Computed values

CHGNet 0.3.0 (machine-learned potential) run on BaTiO3 (space group Pm), +0.5% biaxial strain in the (001) plane finished: strain energy per atom = 1.826 meV per atom, mean in-plane normal stress in the tension-positive convention = -0.020 GPa
PW91 run on PbMgSSe (space group R3m, No. 160), at 4 GPa finished: V/N = 25.8 Å^3/atom
PET-OMat-S (machine-learned potential) run on GeSi5C2 (space group R3m), +2% biaxial strain in the (0001) plane finished: strain energy per atom = 5.692 meV per atom, mean in-plane normal stress in the tension-positive convention = 3.106 GPa
PBEsol run on alpha-zirconium, +1% uniaxial strain along [0001] finished: density of states within about 0.2 eV of the Fermi energy = 1.053 states/eV per atom, mean Fermi velocity ⟨vF⟩ = 2.857 10⁵ m/s, strain energy per atom = 0.975 meV per atom, uniaxial stress (tension positive) = 1.160 GPa
PBEsol run on lanthanum disulfide (space group P4/nmm, No. 129) finished: volumetric mass density = 5.177 g/cm^3, average nearest-neighbour interatomic distance = 2.882 Å, unit cell dimension a = 3.988 Å, c = 8.188 Å, average La-site bond length (9 nearest neighbors) = 2.960 Å; vs expt.: a = 4.147, c = 8.176 Å (Cu2Sb type); LaS2 (cubic): density 4.9 g/cm³ (theoretical density)
r2SCAN run on Ti9Nb (space group P-6m2, No. 187), at 20 GPa finished: unit cell dimension a = 2.801 Å, c = 22.51 Å, volumetric mass density = 5.687 g/cm^3, average nearest-neighbour interatomic distance = 2.748 Å, min. Nb–1NN distance = 2.801 Å, largest Nb–ligand distance in the first coordination shell = 2.865 Å
PBEsol run on NaLiS2 (space group P63/mmc, No. 194), -1.6% uniaxial strain along [1-100] finished: harmonic mean of the directional hole effective masses = 0.664 m_0, strain energy per atom = 0.734 meV per atom, uniaxial stress (tension positive) = -0.713 GPa
GW (G0W0@PBE) run on 3R-WS2 (space group R3m), -1% biaxial strain in the (10-10) plane finished: calculated VBM–CBM gap = 1.30 eV; vs expt.: unstrained WS2 (3R, R3m): optical gap 2.07 eV
PBE+D3(BJ) run on Ga2TeSe (space group P-3m1) (remark: without LO-TO splitting) finished: highest-frequency Γ mode without LO–TO splitting = 294 cm^-1
PBE run on BaCaHf2O6 (space group P4/mmm, No. 123), on the lattice of SrCaHf2O6 finished: calculated direct gap Eg,dir = 3.732 eV
PBEsol run on InGa4AlN6 (space group P3m1, No. 156) finished: unit cell dimension a = 3.222 Å, c = 15.83 Å, volumetric mass density = 5.889 g/cm^3, average nearest-neighbour interatomic distance = 1.945 Å, min. Al–1NN distance = 1.892 Å, largest Al–ligand distance in the first coordination shell = 1.942 Å
HSE06@PBE run on Rb3Cl2Br (space group P-6m2, No. 187), +2.4% uniaxial strain along [0001], other dimensions held finished: calculated direct gap Eg,dir = 5.229 eV
PBE+D3(BJ) run on Mo2S3Se (space group P3m1, No. 156), -3% uniaxial strain along [1-100] finished: V/N = 17.5 Å^3/atom
MACE-MPA-0 (machine-learned potential) run on Ba3LaPb2 (space group Immm) finished: V/N = 43.9 Å^3/atom
r2SCAN run on ScInN2 (space group P3m1, No. 156), -3% biaxial strain in the (0001) plane finished: lowest zone-center optical phonon frequency (negative if imaginary) = 111.0 cm^-1, direction-averaged optical dielectric constant = 6.163
PBE run on ZrHfO4 (space group R-3m, No. 166) finished: E_f = -3.45 eV/atom